{"formula": "tin oxide (SnO)", "sg": "Cmce, #64", "xc": "r2SCAN+rVV10", "ΔEf [eV atom⁻¹]": -1.3, "measured": "SnO (P4/nmm): formation enthalpy = -285.8 kJ/mol, or -1.481 eV/atom (298 K)"}
{"formula": "lead germanide (PbGe5)", "sg": "I-4m2, #119", "xc": "DFT (LDA)", "ΔEf [eV atom⁻¹]": 0.1}
{"formula": "zirconium tin sulfide (ZrSnS4)", "sg": "I-4, #82", "xc": "MACE-MPA-0 (machine-learned potential)", "remark": "doubtful: it relaxed to a cell whose proportions differ from the given one's by over 8%", "ΔEf [eV atom⁻¹]": -0.8}
{"formula": "tantalum niobium molybdenum carbide (TaNb2MoC3)", "sg": "R3m, #160", "xc": "MACE-MPA-0 (machine-learned potential)", "ΔEf [eV atom⁻¹]": -0.5}
{"formula": "K-Al-Ga compound KAl2Ga", "sg": "F-43m, #216", "xc": "PET-MAD-S 1.6 (machine-learned potential)", "ΔEf [eV atom⁻¹]": 0.3}
{"formula": "Zn5Sn", "sg": "R32", "xc": "WC", "remark": "doubtful: it includes the strain energy of another functional's geometry", "ΔEf [eV atom⁻¹]": 0.1}
{"formula": "bismuth scandium oxide (BiScO3)", "sg": "R-3c, #167", "xc": "DFT-PBEsol", "ΔEf [eV atom⁻¹]": -2.4}
{"formula": "FeCoSeTe", "case": "isolated sheet", "xc": "DFT-PBE", "remark": "doubtful", "ΔEf [eV atom⁻¹]": -0.2}
{"formula": "Hf3TiO8", "sg": "Immm", "xc": "DFT-PBEsol", "ΔEf [eV atom⁻¹]": -3.5}
{"formula": "vanadium titanium carbide (VTiC2)", "sg": "P-6m2, #187", "xc": "MS2", "ΔEf [eV atom⁻¹]": -0.5}
{"formula": "Ca2Zr2SSe5", "sg": "Amm2, #38", "xc": "DFT-PBE", "ΔEf [eV atom⁻¹]": -1.4}
{"formula": "tantalum niobium oxide (TaNbO4)", "sg": "Cmmm, #65", "xc": "DFT-PBE", "remark": "doubtful: it includes the strain energy of another functional's geometry", "ΔEf [eV atom⁻¹]": -2.6}
{"formula": "barium lanthanum tantalum oxide (Ba2LaTaO6)", "sg": "R-3, #148", "xc": "DFT-PBEsol", "ΔEf [eV atom⁻¹]": -3.2}
{"formula": "copper gold chloride (Cu3AuCl4)", "sg": "I4/mmm, #139", "xc": "PBE+D3(BJ)", "remark": "doubtful: it includes the strain energy of another functional's geometry", "ΔEf [eV atom⁻¹]": -0.1}
{"formula": "magnesium cadmium telluride (MgCdTe2)", "sg": "Pmn21, #31", "xc": "PET-OMat-S+D3(BJ) (machine-learned potential)", "ΔEf [eV atom⁻¹]": -0.6}
{"formula": "NaMgBO3", "sg": "C2/c, #15", "xc": "DFT-PBEsol", "ΔEf [eV atom⁻¹]": -2.5}
{"formula": "tantalum hafnium titanium silicide (Ta3Hf4TiSi8)", "sg": "Pmm2, #25", "xc": "DFT-PBEsol", "remark": "doubtful: it includes the strain energy of another functional's geometry", "ΔEf [eV atom⁻¹]": -0.4}
{"formula": "yttrium scandium aluminum nitride (YScAlN3)", "sg": "Imm2, #44", "xc": "DFT (LDA)", "ΔEf [eV atom⁻¹]": -1.8}
{"formula": "silver copper indium sulfide (AgCuIn2S4)", "sg": "I-4, #82", "xc": "PBE+D3", "ΔEf [eV atom⁻¹]": -0.6}
{"formula": "vanadium silicide (VSi)", "sg": "Cmmm, #65", "xc": "DFT-PBE", "ΔEf [eV atom⁻¹]": -0.3}
{"formula": "AlGa2N3", "sg": "P3m1", "xc": "DFT-PBE", "remark": "doubtful: it includes the strain energy of another functional's geometry", "ΔEf [eV atom⁻¹]": -0.8}
{"formula": "Hf4CN", "sg": "P2/c, #13", "xc": "SevenNet-0 (machine-learned potential)", "ΔEf [eV atom⁻¹]": -1.0}
{"formula": "iron nickel niobium arsenide (FeNi2Nb4As8)", "sg": "P-4m2, #115", "xc": "DFT-PBE", "ΔEf [eV atom⁻¹]": -0.3}
{"formula": "Ir-Co-Al compound IrCoAl2", "sg": "P4/mmm, #123", "xc": "DFT-PBE", "remark": "doubtful: it includes the strain energy of another functional's geometry", "ΔEf [eV atom⁻¹]": -0.8}
{"formula": "strontium lanthanum silicide (Sr3LaSi8)", "sg": "R32, #155", "xc": "DFT (r2SCAN)", "ΔEf [eV atom⁻¹]": -0.4}
{"formula": "PbTaSbO6", "sg": "F-43m, #216", "xc": "DFT-PBEsol", "ΔEf [eV atom⁻¹]": -1.9}
{"formula": "TiSi4C5", "sg": "I-4m2, #119", "xc": "DFT (r2SCAN)", "ΔEf [eV atom⁻¹]": -0.3}
{"formula": "CsLaCl4", "sg": "R-3m", "xc": "DFT-PBEsol", "ΔEf [eV atom⁻¹]": -2.3}
{"formula": "scandium lutetium oxide (ScLuO3)", "sg": "P3m1, #156", "xc": "DFT-PBE", "ΔEf [eV atom⁻¹]": -3.4}
{"formula": "CuPd2AuSn2", "sg": "P-3m1", "xc": "DFT (r2SCAN)", "remark": "doubtful: it includes the strain energy of another functional's geometry", "ΔEf [eV atom⁻¹]": -0.2}
{"formula": "Cd3SeTe2", "sg": "P3m1, #156", "case": "P3m1-type order, 33% pairs of dissimilar atoms", "xc": "DFT-PBEsol", "ΔEf [eV atom⁻¹]": -0.4}
{"formula": "Mn2IrCo", "sg": "C2/m", "xc": "DFT-PBEsol", "remark": "not the ground state", "ΔEf [eV atom⁻¹]": 0.0}